TlI, sheet, +0.5% biaxial strain in its plane by r²SCAN → VBM depth below vacuum 5.53 eV
YLuCl6, two-dimensional (2D) nanosheet, biaxial in-plane strain ε = +0.75% by PBE → VBM depth below vacuum 8.35 eV